Simulation summary

Crystal	Symmetry	Case	Theory	Remark	Result
lead titanate	Amm2, No. 38	fixed PbZrO3 cell	DFT-PBE	-	computed E_gap 2.52 eV
BaSrHf2O6	R3m	-	DFT-PBEsol	doubtful	hole effective mass (harmonic mean over directions) 1.266 m0
Heusler YCu2In	Fm-3m, No. 225	-	SevenNet-l3i5 (machine-learned potential)	-	Hill-averaged shear modulus GH 26.27 GPa; polycrystalline Young's modulus (Hill) 71.40 GPa; elastic stiffness coefficient c11 115.2 GPa; elastic stiffness coefficient c12 69.16 GPa; elastic stiffness coefficient c44 28.68 GPa; Hill-averaged Poisson ratio 0.359
aluminum hydride	R-3c, No. 167	under uniaxial strain of -1% in the [0001] direction	DFT-r2SCAN	-	frequency of the lowest Γ-point optical mode (negative values denote imaginary frequencies) 326.4 1/cm
ordered Mg0.5Cd0.5S	R3m, No. 160	-	SevenNet-0+D3(BJ) (machine-learned potential)	-	compression modulus 59 GPa
BC2N	P2221, No. 17	-	DFT-PBEsol	-	cell volume per atom 5.8 Å³/atom
WSeTe	-	sheet, +1.5% biaxial strain in its plane	DFT-PBE	-	mean distance to the closest neighbouring atom 2.629 Å; distance between the outermost atomic planes 3.457 Å; minimum distance from W to its nearest neighbors 2.576 Å; d_max from W to its first coordination shell 2.736 Å
RuCo3Si4	R3	-	DFT-PBE	-	cell volume per atom 11.6 Å³/atom
HfSiC2	R3m, No. 160	at a pressure of 9 GPa	HSE06@PBE	-	computed E_gap 2.05 eV
HfTeF2	P4/mmm	-2% biaxial strain in the (001) plane	DFT-PBEsol	-	length of lattice vector a 4.022 Å; unit-cell parameter c 5.485 Å; density 6.439 g/cm3; mean distance to the closest neighbouring atom 2.194 Å; minimum distance from Hf to its nearest neighbors 2.011 Å; d_max from Hf to its first coordination shell 2.011 Å
CaMgZn4As4	P2/m, No. 10	-	PET-MAD-S 1.6+D3(BJ) (machine-learned potential)	-	cell volume per atom 19.5 Å³/atom
HgZnSSe	Pmm2, No. 25	-	DFT-PBEsol	doubtful: the gap is so narrow that the bands may be crossed or inverted	computed minimum direct band gap 0.075 eV